rhombohedral LiBiTe2 (R-3m) was studied in r²SCAN+D4, where its net moment equals 0.00 μB per atom.
CaRhH7 (Imm2) was studied in r²SCAN, where its net moment equals 0.00 μB per atom.